compound  symmetry  system  functional  remark  result
SiH2Cl2_ad on the NiSi(111) facet terminated by both Ni and Si in the presence of 7.8 preadsorbed nickel atoms per nm²  -  lateral cell area: 1.16 nm²  RPBE//rev-vdW-DF2  the same calculation in rev-vdW-DF2 missed its lab check on clean surfaces; a pose with a barely broken bond is lower; an adsorbed state may be short-lived; it may split as it lands; it binds differently on the clean surface  adsorption energy difference from the bare surface (positive if weaker) -1.12 eV
bixbyite In2O3  Ia-3  Ga on In's site next to Hf on In's site, charge +1, on the In site with 6 O at 2.18 Å and the In site with 6 O at 2.13 to 2.23 Å, atom: Hf with 6 O at 2.06 to 2.18 Å, part of the defect  r²SCAN  -  net Bader charge on Hf in the ground state 2.63 e
β-Si3N4  -  C_N–V_N pair, at N sites with 3 Si neighbors (average 1.73 Å) and 3 Si neighbors (average 1.74 Å), spin moment 0 μB in the +2 charge state and 1 μB in the +1 charge state, with the +1 charge state in a metastable structure  HISS + one-dimensional multiphonon theory with HSE06 coupling  one charge is never the lowest (negative U); from an extrapolated curve; other routes probably dominate; depends on where the coupling is taken; such values missed their lab check badly, and real capture can be far faster  electron-capture cross section of the +2 charge state at 300 K, direct multiphonon process 6.4e-22 cm²
wurtzite GaN  P63mc  S on N's site next to a vacancy of Ga, net spin 1 μB at charge -1 and 0 μB at charge -2  HISS  such values missed their lab check  E_rel (q = -1, from the q = -2 geometry) 0.69 eV; Huang–Rhys factor for lattice relaxation after the charge-state change -2 → -1, evaluated in charge state -1 15; effective vibrational energy ħΩ of the charge -1 state along the -1/-2 configuration coordinate 39 meV; E_rel (q = -2, from the q = -1 geometry) 0.72 eV; Huang–Rhys factor for lattice relaxation after the charge-state change -1 → -2, evaluated in charge state -2 15; effective vibrational energy ħΩ of the charge -2 state along the -1/-2 configuration coordinate 43 meV
dissociation of adsorbed IrF6 into adsorbed IrF5 and adsorbed F on the Si-terminated (011) surface of IrSi (b < a < c setting) precovered with 7.6 Si per nm²  -  lateral cell area: 1.57 nm²  harmonic transition-state theory on r²SCAN+rVV10//rev-vdW-DF2  the same calculation in rev-vdW-DF2 missed its lab check on clean surfaces' barriers; the surface itself rearranges; may be too fast, as any rise to the separated fragments isn't counted; further bonds break past the saddle  reactive sticking coefficient at 300 °C (log10) 0.0
Al6Re  Cmcm  off-stoichiometric, +0.2 at.% Re  RPBE + dilute-defect thermodynamics  the same calculation in r2SCAN missed its lab check on diffusion in compounds; a lower path may exist; may not be converged with the cell's size  Ea,eff(V_Re, ∥b, 300 °C), formation + migration 6.58 eV
zinc-blende GaP  F-43m  Ag_Ga center, charge -2, atom: P with 3 Ga at 2.30 to 2.31 Å and 1 Ag at 2.43 Å, 2.4 Å from the defect  HSE06 ΔSCF on r²SCAN geometries  such values missed their lab check, which had only other elements; one k-point can split like atoms by about 0.3 eV  P 2p XPS chemical shift relative to the defect-free host -1.17 eV
isolated gold adatom on the (110) surface of tantalum subjected to 1.5% tensile biaxial strain  -  -  RPBE  the same calculation in r2SCAN+rVV10 missed its lab check on metal adatoms  adsorption energy referenced to the isolated gas-phase atom (negative if bound) -3.692 eV
amorphous HfO2 with 6.7 OH per nm²  -  surface O atom (bonded to H and Hf, and to Ta of the adsorbate; donating an H bond to O; 1.7 Å below the adsorbate-free surface's top heavy atom) beside the adsorbed product of the step O-H* + TaCl5 → O-TaCl4* + HCl, coverage 0.84 per nm²  r²SCAN+rVV10  one small patch, and a learned potential made the glass; the product may have lower forms  O–H bond length 0.97 angstrom; O–Hf bond length 2.16 angstrom; d(O–Ta_ads) 2.10 angstrom; H···O distance of the donated hydrogen bond 2.24 angstrom
monoclinic ZrO2  P21/c  Mg_Zr–N_O pair, defect charge +2, O site with CN = 3, C1 point symmetry  RPBE at r²SCAN's lattice  -  defect bond length d_N-O (shortest) 1.325 angstrom
bare Ge(100), with buckled dimers (p(2×2))  -  C atom (bonded to O and Co; one of 5 alike) of intact adsorbed dicobalt hexacarbonyl tert-butylacetylene, coverage 0.78 per nm²  r²SCAN+rVV10  partly dissociated, with a bond stretched by over 18%  C–O bond length 1.14 angstrom; C–Co bond length 1.76 angstrom; Δz above the uppermost heavy atom of the adsorbate-free surface 4.1 angstrom
Ir  Fm-3m  indium impurity atom on the (111) facet, vicinal (332) face without reconstruction, 12.5 Å terraces separated by close-packed B ledges (triangular microfacets), one ledge-attached In adatom per 8.1 Å of ledge  GGA-PBEsol  converged only to about 0.04 eV  work-function shift Δφ with respect to the clean surface -0.21 eV